Relaxed structures from a DFT study of Hf on Si's site at the 30° Shockley partial in Si (Fd-3m)

They can include metastable forms and reference structures, such as a clean host or a free molecule. Learned potentials proposed many of the starting structures, and made any amorphous part.

The defect in the dipole's cell (HfSi575), relaxed in r2SCAN:
576
Lattice="20.5541 -18.8822 0.9265 19.5229 18.8822 -0.7957 0 0 15.3992" pbc="T T T"
Si 11.992 9.042 -0.314
Si 27.572 9.809 -0.277
Si 25.379 6.674 -0.17
Si 25.361 9.021 -0.185
Si 14.231 9.825 -0.207
Si 14.258 12.197 -0.192
Si 16.549 3.534 -0.078
Si 23.218 3.531 -0.056
Si 16.498 5.891 -0.148
Si 23.17 5.884 -0.118
Si 18.724 6.669 -0.119
Si 18.707 9.026 -0.139
Si 20.931 9.808 -0.135
Si 20.942 12.164 -0.111
Si 16.505 12.959 -0.121
Si 23.162 12.951 -0.137
Si 16.567 15.317 -0.052
Si 23.199 15.306 -0.074
Si 21.012 2.74 -0.034
Si 18.809 16.109 -0.026
Si 12.382 -0.414 0.142
Si 18.916 -0.4 0.09
Si 25.507 -0.414 0.118
Si 14.553 0.389 0.073
Si 21.121 0.386 0.076
Si 19.045 -2.755 0.189
Si 27.641 0.474 0.177
Si 12.424 -2.783 0.265
Si 25.745 -2.757 0.282
Si 28.085 -6.66 0.421
Si 10.29 -6.043 0.428
Si 10.287 -3.734 0.432
Si 8.052 -6.739 0.548
Si 30.319 -5.836 0.529
Si 30.328 -3.451 0.493
Si 5.883 -2.774 0.664
Si 32.594 -2.704 0.835
Si 5.962 -0.392 0.839
Si 3.8 0.411 0.926
Si 39.56 -0.406 1.049
Si 37.368 0.397 1.092
Si 32.801 -0.364 1.244
Si 4.067 2.766 1.154
Si 6.335 3.531 1.24
Si 6.377 5.897 1.319
Si 33.097 3.593 1.403
Si 33.122 5.931 1.456
Si 8.626 6.65 1.522
Si 30.879 2.861 1.595
Si 28.709 6.675 1.572
Si 28.693 9.022 1.611
Si 10.875 9.844 1.589
Si 9.191 -0.627 1.713
Si 10.951 2.696 1.682
Si 13.134 5.886 1.685
Si 15.356 9.037 1.732
Si 24.253 9.803 1.749
Si 13.173 3.521 1.766
Si 26.529 3.569 1.817
Si 19.84 5.882 1.816
Si 26.496 5.913 1.752
Si 15.366 6.674 1.759
Si 22.057 6.666 1.806
Si 22.037 9.019 1.788
Si 17.591 9.811 1.782
Si 17.611 12.17 1.805
Si 24.255 12.15 1.77
Si 19.842 12.954 1.823
Si 17.676 2.744 1.871
Si 24.337 2.75 1.873
Si 19.892 3.527 1.88
Si 19.897 15.311 1.89
Si 22.122 16.108 1.875
Si 15.598 -0.402 2.047
Si 22.226 -0.403 2.023
Si 28.806 -0.378 2.045
Si 11.249 0.368 2.038
Si 17.803 0.391 2.014
Si 24.411 0.395 2.017
Si 17.956 -16.117 2.07
Si 20.184 -15.321 2.062
Si 20.234 -12.964 2.139
Si 20.172 -3.541 2.124
Si 15.725 -2.758 2.132
Si 22.387 -2.756 2.138
Si 15.811 -12.17 2.188
Si 22.465 -12.18 2.162
Si 15.815 -9.821 2.219
Si 22.481 -9.821 2.196
Si 18.03 -9.034 2.187
Si 24.714 -9.042 2.249
Si 18.009 -6.681 2.18
Si 24.702 -6.681 2.234
Si 13.569 -5.917 2.237
Si 20.225 -5.895 2.176
Si 13.528 -3.561 2.191
Si 26.893 -3.53 2.248
Si 11.387 -9.085 2.331
Si 26.933 -5.892 2.317
Si 9.174 -2.888 2.323
Si 29.114 -2.708 2.342
Si 30.88 0.618 2.26
Si 29.2 -9.849 2.411
Si 11.376 -6.743 2.361
Si 31.453 -6.658 2.48
Si 6.946 -5.96 2.49
Si 6.965 -3.621 2.539
Si 33.703 -5.901 2.657
Si 33.753 -3.538 2.728
Si 7.263 0.364 2.692
Si 36.021 -2.771 2.806
Si 2.735 -0.405 2.843
Si 0.55 0.401 2.885
Si 36.297 -0.416 3.007
Si 34.129 0.388 3.074
Si 7.48 2.707 3.148
Si 34.195 2.766 3.276
Si 32.025 6.709 3.403
Si 9.748 3.435 3.539
Si 29.792 3.712 3.506
Si 9.753 5.827 3.482
Si 29.783 6.02 3.526
Si 11.993 9.035 3.542
Si 11.987 6.654 3.585
Si 14.233 9.814 3.648
Si 27.585 9.8 3.564
Si 14.316 2.739 3.734
Si 27.65 2.782 3.733
Si 16.492 5.888 3.704
Si 23.177 5.888 3.732
Si 18.719 6.667 3.733
Si 25.384 6.689 3.68
Si 18.706 9.025 3.711
Si 25.365 9.034 3.666
Si 20.931 9.809 3.716
Si 14.26 12.181 3.665
Si 20.948 12.166 3.738
Si 16.502 12.953 3.733
Si 23.171 12.953 3.712
Si 21.018 2.745 3.817
Si 16.541 3.529 3.775
Si 23.225 3.535 3.793
Si 16.561 15.311 3.802
Si 23.221 15.31 3.773
Si 18.8 16.107 3.827
Si 18.939 -0.396 3.943
Si 21.135 0.392 3.939
Si 27.688 0.417 3.93
Si 21.278 -16.113 3.979
Si 16.881 -15.317 4.022
Si 23.52 -15.32 4.012
Si 19.054 -2.75 4.04
Si 12.229 -0.431 4.048
Si 25.518 -0.396 3.96
Si 14.442 0.387 3.955
Si 16.913 -12.961 4.095
Si 23.575 -12.96 4.09
Si 19.133 -12.174 4.074
Si 19.142 -9.818 4.109
Si 21.365 -9.034 4.119
Si 21.346 -6.678 4.109
Si 16.9 -5.896 4.106
Si 23.571 -5.897 4.143
Si 16.847 -3.543 4.058
Si 23.52 -3.541 4.085
Si 12.418 -2.779 4.122
Si 25.739 -2.743 4.135
Si 25.817 -12.185 4.161
Si 12.506 -9.842 4.232
Si 25.842 -9.818 4.187
Si 14.711 -9.035 4.155
Si 14.691 -6.686 4.152
Si 28.082 -9.037 4.308
Si 28.092 -6.657 4.266
Si 10.248 -5.923 4.283
Si 10.228 -3.561 4.295
Si 30.347 -3.446 4.317
Si 8.049 -6.734 4.394
Si 30.33 -5.834 4.365
Si 5.926 -2.796 4.508
Si 32.64 -2.731 4.646
Si 6.142 -0.432 4.63
Si 3.937 0.392 4.733
Si 30.952 0.615 4.721
Si 39.526 -0.407 4.925
Si 33.013 -0.401 4.972
Si 37.343 0.398 4.972
Si 4.086 2.757 4.994
Si 6.348 3.522 5.074
Si 33.14 3.614 5.227
Si 6.385 5.891 5.161
Si 30.936 2.876 5.34
Si 33.139 5.95 5.305
Si 8.631 6.651 5.368
Si 10.873 9.853 5.439
Si 10.923 2.68 5.548
Si 13.125 5.874 5.541
Si 28.692 6.734 5.485
Si 28.685 9.064 5.491
Si 13.157 3.505 5.623
Si 26.535 3.563 5.65
Si 26.495 5.914 5.599
Si 15.36 6.665 5.614
Si 15.356 9.028 5.586
Si 22.037 9.019 5.638
Si 17.59 9.807 5.633
Si 24.252 9.804 5.601
Si 24.251 12.15 5.627
Si 17.68 2.748 5.719
Si 24.341 2.753 5.727
Si 19.895 3.531 5.729
Si 19.842 5.885 5.666
Si 22.059 6.667 5.656
Si 17.615 12.166 5.655
Si 19.845 12.953 5.671
Si 19.902 15.311 5.735
Si 22.13 16.109 5.717
Si 29.018 -0.34 5.754
Si 17.823 0.395 5.847
Si 17.962 -16.115 5.93
Si 20.188 -15.316 5.919
Si 15.629 -0.4 5.859
Si 22.248 -0.398 5.886
Si 24.444 0.4 5.876
Si 20.237 -12.959 5.993
Si 15.827 -12.156 6.035
Si 22.466 -12.171 6.016
Si 22.487 -9.811 6.047
Si 18.038 -9.026 6.04
Si 18.013 -6.673 6.034
Si 20.23 -5.889 6.028
Si 13.534 -3.559 6.041
Si 20.176 -3.535 5.979
Si 15.731 -2.755 5.975
Si 22.393 -2.75 5.992
Si 11.093 0.347 5.988
Si 15.823 -9.808 6.071
Si 24.72 -9.029 6.1
Si 24.715 -6.666 6.081
Si 13.576 -5.911 6.082
Si 26.923 -3.504 6.088
Si 11.389 -9.071 6.162
Si 11.38 -6.735 6.165
Si 26.95 -5.872 6.16
Si 29.158 -2.677 6.167
Si 29.202 -9.847 6.259
Si 31.448 -6.644 6.33
Si 6.943 -5.97 6.348
Si 9.148 -2.88 6.302
Si 6.949 -3.63 6.42
Si 33.701 -5.902 6.509
Si 33.752 -3.54 6.576
Si 2.792 -0.403 6.644
Si 7.098 0.393 6.646
Si 36.014 -2.768 6.659
Si 0.602 0.401 6.7
Si 36.229 -0.407 6.877
Si 34.048 0.419 6.93
Si 9.146 -0.626 6.959
Si 7.45 2.725 7.019
Si 34.175 2.781 7.13
Si 29.854 3.588 7.332
Si 9.746 5.835 7.335
Si 32.033 6.719 7.253
Si 9.733 3.445 7.395
Si 29.825 5.933 7.363
Si 11.982 6.659 7.436
Si 11.991 9.043 7.391
Si 27.573 9.812 7.435
Si 25.381 6.679 7.53
Si 25.362 9.025 7.515
Si 14.233 9.817 7.5
Si 14.263 12.185 7.515
Si 14.329 2.738 7.582
Si 27.668 2.811 7.57
Si 16.547 3.536 7.624
Si 23.224 3.532 7.644
Si 16.497 5.893 7.555
Si 23.172 5.885 7.584
Si 18.723 6.671 7.584
Si 18.707 9.027 7.564
Si 20.931 9.809 7.567
Si 20.942 12.166 7.592
Si 16.506 12.956 7.579
Si 23.161 12.952 7.566
Si 16.567 15.313 7.649
Si 23.197 15.307 7.629
Si 27.859 0.472 7.67
Si 21.017 2.743 7.667
Si 18.81 16.109 7.674
Si 21.292 -16.113 7.826
Si 12.379 -0.414 7.844
Si 18.924 -0.395 7.801
Si 25.654 -0.378 7.776
Si 14.548 0.39 7.777
Si 21.133 0.39 7.795
Si 16.872 -15.316 7.875
Si 23.532 -15.321 7.854
Si 16.913 -12.959 7.947
Si 23.582 -12.961 7.936
Si 19.134 -12.171 7.927
Si 16.842 -3.537 7.91
Si 23.542 -3.526 7.934
Si 19.05 -2.749 7.891
Si 25.824 -12.188 8.006
Si 19.147 -9.814 7.96
Si 25.846 -9.818 8.035
Si 14.709 -9.034 8.007
Si 21.371 -9.028 7.97
Si 14.684 -6.685 8.005
Si 21.357 -6.669 7.959
Si 16.894 -5.891 7.958
Si 23.585 -5.884 7.991
Si 12.424 -2.783 7.967
Si 25.772 -2.729 7.978
Si 12.495 -9.82 8.083
Si 28.091 -6.65 8.114
Si 10.291 -6.043 8.131
Si 10.287 -3.733 8.134
Si 28.084 -9.033 8.156
Si 30.322 -5.815 8.218
Si 30.347 -3.419 8.167
Si 8.052 -6.737 8.253
Si 5.883 -2.777 8.366
Si 32.627 -2.723 8.488
Si 5.958 -0.394 8.543
Si 3.795 0.41 8.632
Si 39.578 -0.406 8.746
Si 32.919 -0.388 8.809
Si 37.393 0.397 8.785
Si 4.067 2.766 8.855
Si 6.335 3.533 8.94
Si 6.378 5.899 9.019
Si 33.127 3.607 9.097
Si 33.139 5.944 9.156
Si 8.626 6.654 9.222
Si 30.903 2.918 9.287
Si 28.712 6.688 9.319
Si 28.693 9.031 9.333
Si 10.872 9.859 9.291
Si 9.189 -0.628 9.415
Si 10.95 2.695 9.383
Si 13.134 5.885 9.386
Si 26.503 5.908 9.442
Si 15.356 9.038 9.439
Si 13.172 3.52 9.467
Si 26.541 3.56 9.502
Si 19.841 5.883 9.517
Si 15.365 6.674 9.464
Si 22.058 6.666 9.507
Si 22.038 9.019 9.489
Si 17.59 9.814 9.485
Si 24.254 9.801 9.451
Si 24.256 12.149 9.472
Si 17.609 12.173 9.509
Si 19.839 12.956 9.525
Si 17.677 2.745 9.571
Si 24.352 2.749 9.569
Si 19.894 3.528 9.579
Si 19.891 15.313 9.594
Si 22.117 16.109 9.578
Si 15.596 -0.402 9.749
Si 22.303 -0.394 9.713
Si 28.892 -0.303 9.675
Si 11.246 0.367 9.739
Si 17.801 0.392 9.716
Si 24.522 0.399 9.699
Si 31.062 0.663 9.707
Si 17.966 -16.117 9.776
Si 20.191 -15.318 9.765
Si 20.239 -12.96 9.843
Si 20.182 -3.532 9.824
Si 15.725 -2.757 9.833
Si 22.401 -2.747 9.837
Si 15.824 -12.159 9.888
Si 22.47 -12.173 9.864
Si 15.823 -9.811 9.92
Si 22.488 -9.812 9.898
Si 18.038 -9.026 9.888
Si 24.723 -9.028 9.949
Si 18.017 -6.673 9.88
Si 24.716 -6.662 9.932
Si 13.57 -5.914 9.941
Si 20.234 -5.887 9.875
Si 13.528 -3.559 9.893
Si 11.389 -9.079 10.043
Si 26.951 -5.867 10.012
Si 26.914 -3.497 9.953
Si 9.173 -2.889 10.025
Si 29.142 -2.647 10.024
Si 29.201 -9.843 10.109
Si 11.376 -6.74 10.067
Si 31.452 -6.632 10.173
Si 6.947 -5.962 10.196
Si 6.965 -3.623 10.242
Si 33.704 -5.888 10.357
Si 33.747 -3.522 10.414
Si 7.26 0.365 10.392
Si 36.022 -2.761 10.503
Si 2.725 -0.404 10.551
Si 0.536 0.401 10.598
Si 36.311 -0.41 10.695
Si 34.139 0.373 10.721
Si 7.479 2.707 10.848
Si 34.18 2.745 10.983
Si 32.025 6.687 11.11
Si 9.748 3.436 11.238
Si 9.753 5.83 11.181
Si 29.806 5.947 11.244
Si 11.992 9.041 11.239
Si 29.842 3.62 11.274
Si 11.986 6.657 11.283
Si 27.586 9.797 11.281
Si 14.316 2.738 11.434
Si 27.656 2.815 11.427
Si 16.493 5.887 11.404
Si 23.181 5.884 11.429
Si 18.719 6.668 11.433
Si 25.391 6.677 11.377
Si 18.706 9.025 11.412
Si 25.368 9.025 11.364
Si 14.229 9.827 11.351
Si 20.931 9.809 11.416
Si 14.252 12.199 11.372
Si 20.947 12.167 11.439
Si 16.497 12.962 11.436
Si 23.17 12.952 11.412
Si 21.024 2.743 11.513
Si 16.541 3.529 11.474
Si 23.231 3.53 11.489
Si 16.546 15.321 11.508
Si 23.219 15.31 11.473
Si 18.789 16.111 11.531
Si 18.956 -0.397 11.63
Si 21.159 0.39 11.617
Si 21.277 -16.112 11.683
Si 16.867 -15.326 11.722
Si 23.52 -15.318 11.714
Si 19.055 -2.752 11.736
Si 12.227 -0.431 11.748
Si 25.626 -0.389 11.667
Si 14.439 0.386 11.654
Si 27.805 0.474 11.666
Si 16.907 -12.972 11.797
Si 23.577 -12.958 11.791
Si 19.128 -12.178 11.776
Si 19.141 -9.821 11.81
Si 21.366 -9.033 11.819
Si 21.351 -6.675 11.809
Si 16.899 -5.899 11.806
Si 23.578 -5.891 11.843
Si 16.848 -3.545 11.757
Si 23.529 -3.533 11.785
Si 12.417 -2.779 11.823
Si 25.755 -2.739 11.841
Si 25.82 -12.18 11.861
Si 12.507 -9.86 11.936
Si 25.846 -9.81 11.887
Si 14.708 -9.045 11.857
Si 14.691 -6.693 11.853
Si 28.088 -9.027 12.007
Si 28.089 -6.64 11.966
Si 10.247 -5.924 11.987
Si 10.228 -3.562 11.997
Hf 30.513 -0.521 11.97
Si 8.049 -6.737 12.102
Si 30.33 -5.815 12.066
Si 30.357 -3.399 12.064
Si 5.924 -2.794 12.208
Si 32.683 -2.653 12.34
Si 6.139 -0.431 12.331
Si 3.933 0.393 12.436
Si 39.493 -0.403 12.639
Si 32.997 -0.267 12.657
Si 37.299 0.401 12.693
Si 4.086 2.758 12.695
Si 6.348 3.523 12.773
Si 32.981 3.451 12.913
Si 6.386 5.893 12.86
Si 30.854 2.338 12.958
Si 33.084 5.826 12.998
Si 8.631 6.653 13.066
Si 10.873 9.859 13.133
Si 10.923 2.682 13.247
Si 13.126 5.875 13.238
Si 28.709 6.687 13.192
Si 28.693 9.029 13.195
Si 13.158 3.505 13.321
Si 26.498 5.904 13.301
Si 15.359 6.667 13.312
Si 15.355 9.031 13.284
Si 22.037 9.017 13.336
Si 17.589 9.809 13.332
Si 24.253 9.798 13.299
Si 24.252 12.146 13.325
Si 17.682 2.745 13.416
Si 24.337 2.749 13.427
Si 19.897 3.528 13.425
Si 26.529 3.555 13.36
Si 19.843 5.883 13.363
Si 22.06 6.664 13.352
Si 17.613 12.168 13.354
Si 19.843 12.955 13.37
Si 19.898 15.313 13.433
Si 22.127 16.11 13.416
Si 17.827 0.392 13.534
Si 17.948 -16.114 13.632
Si 20.178 -15.319 13.621
Si 15.632 -0.403 13.552
Si 22.253 -0.404 13.565
Si 24.453 0.396 13.554
Si 20.232 -12.963 13.693
Si 15.776 -12.22 13.734
Si 22.462 -12.175 13.715
Si 22.482 -9.817 13.747
Si 18.016 -9.052 13.739
Si 18.002 -6.693 13.733
Si 20.221 -5.902 13.727
Si 13.534 -3.563 13.74
Si 20.169 -3.544 13.675
Si 15.73 -2.758 13.673
Si 22.386 -2.757 13.688
Si 11.094 0.348 13.688
Si 15.798 -9.856 13.769
Si 24.716 -9.036 13.8
Si 24.707 -6.674 13.783
Si 13.575 -5.918 13.781
Si 26.913 -3.522 13.788
Si 28.9 -0.26 13.832
Si 11.387 -9.084 13.862
Si 11.379 -6.745 13.865
Si 26.94 -5.884 13.868
Si 29.121 -2.651 13.942
Si 29.202 -9.843 13.958
Si 31.447 -6.632 14.033
Si 6.941 -5.966 14.048
Si 9.148 -2.878 14.002
Si 6.948 -3.627 14.119
Si 33.688 -5.86 14.208
Si 33.728 -3.481 14.304
Si 2.783 -0.403 14.344
Si 7.101 0.395 14.344
Si 36.001 -2.752 14.37
Si 0.59 0.4 14.403
Si 36.155 -0.393 14.607
Si 9.148 -0.624 14.657
Si 33.947 0.43 14.713
Si 7.451 2.727 14.718
Si 34.136 2.785 14.824
Si 29.881 3.41 14.945
Si 32.01 6.668 14.939
Si 9.746 5.836 15.034
Si 29.831 5.802 15.048
Si 9.734 3.446 15.093
Si 11.983 6.659 15.131
Si 14.33 2.738 15.279
Si 27.645 2.805 15.294
Si 21.288 -16.114 15.524
Si 16.844 -15.323 15.573
Si 23.529 -15.323 15.553
Si 16.898 -12.97 15.645
Si 23.579 -12.964 15.634
Si 19.121 -12.181 15.625
Si 16.837 -3.545 15.608
Si 23.521 -3.546 15.631
Si 25.822 -12.193 15.705
Si 19.137 -9.825 15.658
Si 25.842 -9.824 15.735
Si 14.696 -9.057 15.703
Si 21.361 -9.039 15.668
Si 14.677 -6.702 15.702
Si 21.345 -6.682 15.658
Si 16.886 -5.902 15.656
Si 23.57 -5.901 15.692
Si 12.486 -9.858 15.776
Si 28.081 -9.04 15.857
